compound & symmetry & system & functional & remark & ΔP$_{min}$, lowest principal value of the transition-state elastic dipole tensor less the orientational average of the ground-state one (P > 0 for expansion) [eV] & second-largest eigenvalue of the migration dipole tensor P$_{sad}$ − ⟨P$_{gs}$⟩, ground state averaged over its orientations, positive sign for dilation [eV] & highest principal value of the activation elastic dipole tensor (saddle point minus orientation-averaged ground state, positive for expansion) [eV] \\
\hline
wurtzite BeO & P63mc & C migration by the interstitial mechanism, path: the lowest for long-range travel, charge -2 & r²SCAN & a rival form or path lies close; not checked against measurements & -11.0 & 2.1 & 12.6 \\
bixbyite In2O3 & Ia-3 & C migration by the interstitial mechanism, path: the lowest for long-range travel, charge +4 & PBEsol & a rival form or path lies close; not checked against measurements & -9.0 & 1.0 & 3.9 \\